Within rev-vdW-DF2, MoCl₅ on CH₃-covered, Si-terminated Mo₃Si(110) (CH₃ coverage 5.9 nm⁻²) (1.35 nm² cell) (remark: the layer rearranges into a higher form than its reference, and a lower one may exist) is found to have a shortest Mo-Si distance (adsorbate Mo, surface Si) of 2.38 Å, a shortest bond from adsorbate Mo to surface Mo of 2.94 Å, a shortest Cl-Mo distance (adsorbate Cl, surface Mo) of 2.43 Å, a shortest Cl-Si distance (adsorbate Cl, surface Si) of 2.58 Å and a length of the longest Mo-Cl bond within the adsorbed species of 2.43 Å.